DFT results

| compound | method | dTS(ad–Mo), shortest, lowest-barrier hop [angstrom] | height above the topmost atom of the clean surface at the saddle point of the lowest-barrier hop [angstrom] | Bader partial charge at the lowest-barrier hop's transition state [e] | abs(ms) of the adatom from Hirshfeld partitioning, saddle point of the lowest-barrier hop [Bohr magnetons] |
|---|---|---|---|---|---|
| isolated tungsten adatom on the (110) surface of molybdenum subjected to 3% tensile biaxial strain | r²SCAN+rVV10 | 2.35 | 1.79 | -0.20 | 0.00 |